DFT results

Calculations on an Al atom (bonded to O and 2 C, and to O of the surface) of intact adsorbed AlMe2(OiPr) on hydroxylated α-Al2O3(0001), with 15.3 bridging OH per nm² (coverage 0.73 per nm²) with r²SCAN ΔSCF on r²SCAN+rVV10 geometries (remark: its lab check passed, but had no case like this; its calibration, in a metal, may not carry over) yield an Al 2p3/2 core-electron binding energy (CEBE) from the adsorbate-free substrate's vacuum level on a scale anchored to one measured line of 77.22 eV.